- Na$_{2}$Zn$_{3}$ScF$_{12}$ [R$\bar{3}$m]: r2SCAN magnetic moment per atom 0.03 μB per atom
- KTlOsF$_{6}$ [C2]: r2SCAN magnetization 0.13 T
- SrNiIO6 [C2]: r2SCAN m$_{e}$* (DOS) 2.7 m₀, effective density of states for electrons at room temperature 1.1e+20 per cm³, energy distance to the next-lowest conduction band with the same spin orientation 2.30 eV, energy separation to the opposite-spin conduction band minimum 1.02 eV, hole effective mass m$_{p}$* 5.6 m₀, density-of-states mass m$_{d}$* for holes 5.0 m₀
- Ca(BH$_{4}$)$_{2}$ [P4$_{2}$/m]: r2SCAN volume 8.9 Å^3/atom
- In7Sn4Bi [C2/m]: r2SCAN imaginary part of the dielectric constant due to interband transitions at 0.5 eV 135, imaginary part of the dielectric constant due to interband transitions at 0.75 eV 81, imaginary part of the dielectric constant due to interband transitions at 1 eV 58, imaginary part of the dielectric constant due to interband transitions at 1.25 eV 46, imaginary part of the dielectric constant due to interband transitions at 1.5 eV 40, imaginary part of the dielectric constant due to interband transitions at 2 eV 27
- FeRh$_{15}$Ir$_{4}$ [P4/mmm]: r2SCAN N(E$_{F}$) 1.05 per eV per atom
- Cu$_{4}$MnS$_{5}$ [I$\bar{4}$]: r2SCAN nearest-neighbour Cu–S distance 2.23 Å, nearest-neighbour Mn–S distance 2.28 Å
- Mn$_{4}$CoNi$_{3}$Ge$_{4}$ [Pm]: r2SCAN max. atomic-sphere spin moment m$_{s}$ 3.69 μB
- C4H4N8 [P21/c]: r2SCAN+rVV10 shifted to the HSE06 gap lowest photon energy with direct absorption coefficient α$_{dir}$ ≥ 1 μm⁻¹ 4.15 eV, computed excess of the optical onset over the energy gap 0.19 eV, lowest photon energy with direct absorption coefficient α$_{dir}$ ≥ 10 μm⁻¹ 4.46 eV, direct-transition absorption coefficient α(589 nm) 0.00 per μm, ideal solar cell efficiency for a 0.5 μm thick absorber with direct absorption only 0.0 %
- PtZn$_{3}$ [Pmmn]: r2SCAN width of the photon-energy range with hyperbolic dispersion 0.00 eV, average interband dielectric loss factor ε″ over the 800–2500 nm band 37
- Ag$_{8}$In$_{4}$Ga [Pmm2]: r2SCAN L* 92, a* 0.00, b* (CIELAB color) 3, C* value in CIELAB color space 3
- Li$_{3}$La$_{2}$NpSe$_{6}$ [C2/m]: r2SCAN+rVV10 magnetic moment per atom 0.00 μB per atom